DFT results

ScAlWO6 (P-31c, #163), hole transport by HSE06 + SOC → highest power factor normalised by the relaxation time at 300 K 22 ×10¹⁰ W/(m K² s), highest power factor normalised by the relaxation time at 600 K 40 ×10¹⁰ W/(m K² s), highest power factor normalised by the relaxation time at 900 K 46 ×10¹⁰ W/(m K² s)
Ca3ZnAl4O10 (Pca21) by r²SCAN → electron Fröhlich coupling constant 2.44, polaron binding energy for electrons 153 meV, electron polaron effective mass 0.74 m₀, hole Fröhlich parameter αh 12.4, ⟨ħω_LO⟩ 61 meV
Sc2Pt3Si2 (Pbam, #55), conduction electrons by r2SCAN + SOC (remark: The undoped crystal's own electrons and holes change the coefficient by 10 μV/K or more up to 10²¹ per cm³ at 300 K, up to 10²¹ at 600 K and up to 10²¹ at 900 K, and the second set's often at heavier doping and lower temperature too. Those values, of which some even have their sign reversed, hang on the overlap, and on giving electrons and holes the same relaxation time. HSE06 gives these bands no gap) → Seebeck coefficient S at T = 900 K and doping concentration 1e+18 cm⁻³ 10 uV/K, Seebeck coefficient S at T = 900 K and doping concentration 1e+19 cm⁻³ 10 uV/K, Seebeck coefficient S at T = 900 K and doping concentration 1e+20 cm⁻³ 10 uV/K, Seebeck coefficient S at T = 900 K and doping concentration 1e+21 cm⁻³ 4 uV/K
Ge2B2O5 (P1), at 600 K by r²SCAN → lattice thermal conductivity along the a axis within a single 100 nm grain 1.2 W/mK, intragranular κ_lat along the b axis (grain size 100 nm) 1.1 W/mK, c-axis κph within one 100 nm crystallite 2.0 W/mK
Zr3SnO8 (P-43m, #215), at 300 K by r²SCAN → cubic anharmonicity of the forces at classical thermal amplitudes as a percentage of the harmonic term 12, percent of heat-carrying phonon scattering due to four-phonon processes 11, tunnelling contribution as a percentage of thermal conductivity 16
Sc4GeSe3 (I4/mmm, #139) by r²SCAN → ωp 4.2 eV, rms Fermi velocity 0.58 ×10⁶ m/s, logarithmic average phonon frequency ω_log 20 meV, λ-weighted rms phonon frequency √⟨ω²⟩ 22 meV, Eliashberg function moment 2∫ω α²F(ω) dω 150 meV², phonon energy at which the cumulative electron-phonon coupling λ(ω) reaches half its total 22 meV
Na5Nd4Si4O16F (I-4, #82) by HSE → ε∞ 2.90, index of refraction 1.70, n_max − n_min 0.009, reflectivity below the band gap 0.068, clamped-ion polarisability 36.1 Å³ per formula unit
Ca3WO6 (tricalcium tungstate) (C2/m, #12), conduction electrons by HSE06 + SOC → highest power factor normalised by the relaxation time at 300 K 13 ×10¹⁰ W/(m K² s), highest power factor normalised by the relaxation time at 600 K 28 ×10¹⁰ W/(m K² s), highest power factor normalised by the relaxation time at 900 K 37 ×10¹⁰ W/(m K² s)
KGaPH (P3m1, #156) by r²SCAN → average on-site force constant of K 37 N/m, average on-site force constant of Ga 174 N/m, average on-site force constant of P 153 N/m, average on-site force constant of H 74 N/m
WMoS4 (P-3m1) by r2SCAN+rVV10 → enthalpy of formation -0.95 eV atom⁻¹
Ba3SrIrO6 (R-3c, #167) by r²SCAN → V/N 16.8 A^3/atom
scheelite-type CaZnF4 by r²SCAN → F_vib including zero-point energy at 50 K 47 meV atom⁻¹, F_vib including zero-point energy at 100 K 45 meV atom⁻¹, F_vib including zero-point energy at 200 K 32 meV atom⁻¹, F_vib including zero-point energy at 298 K 10 meV atom⁻¹, F_vib including zero-point energy at 600 K -98 meV atom⁻¹, F_vib including zero-point energy at 1000 K -299 meV atom⁻¹